Simulation summary

argutite (GeO₂), Al-vacancy pair (Al_Ge–V_O), 0 charge state, S = 1/2, near-C2v symmetry
functional: r2SCAN on HSE06 geometries
remark: this charge is never the stable one
total aluminum spin population: 0.03 electrons
total germanium spin population: 0.52 electrons
total oxygen spin population: 0.45 electrons